crystal; symmetry; case; theory; result
KAgF4; I4/mcm; neutral K vacancy, 24-atom cell; PBEsol; "M_tot per cell 0.988 μB; maximum local spin moment 0.093 μB"
Sr2GeO4; P21/c; Bi substituting for Sr (8-fold site), 1 in 8; PBEsol; M_tot per cell 1 μB
Al2O3; Pbcn; Se substituting for Al, 1 in 16; PBEsol; "M_tot per cell 1 μB; maximum local spin moment 0.315 μB"
AgBC4N4; P-43m, cubic; Al atom occupying a N lattice site, 1 out of 16; PBEsol; "M_tot per cell 2 μB; maximum local spin moment 0.746 μB"